monoclinic Cr1 Mo2 N6 Ta3 (#12)
functional: PET-OMat-S (machine-learned potential)
bulk modulus: 324 GPa

rhombohedral ordered Ga1.5Al0.5S3 (#146)
functional: GGA-PBEsol
bulk modulus: 97 GPa